First-principles data

C₂H₅* dissociation into CH₃* and CH₂* on Ir(211) was studied in harmonic transition-state theory on RPBE//rev-vdW-DF2, where its log10 of the forward rate constant in s⁻¹ (200 °C) equals 2.1, its log10 of the forward rate constant in s⁻¹ (300 °C) equals 4.0, its log10 of the forward rate constant in s⁻¹ (400 °C) equals 5.4 and its log10 of the backward rate constant in s⁻¹ (300 °C, per site at unit coverages) equals -0.4.
Within harmonic transition-state theory on rev-vdW-DF2, the reaction Al(CH3CH(CH2)CH3)2(acac)* → Al(CH3CH(CH2)CH3)2* + acac* on Al-terminated RuAl(100) (acac: acetylacetonate) (remark: this method missed its lab check on barriers; a lower path, on which other bonds change too, may exist; a much lower path may exist; no saddle, and the path may rise further) is found to have a log10 of the forward rate constant in s⁻¹ (200 °C) of -11.6, a log10 of the forward rate constant in s⁻¹ (300 °C) of -7.0, a log10 of the forward rate constant in s⁻¹ (400 °C) of -3.8, a log10 of the backward rate constant in s⁻¹ (300 °C, per site at unit coverages) of 5.3 and a log10 of the reaction probability per collision from the gas (300 °C) of -2.6.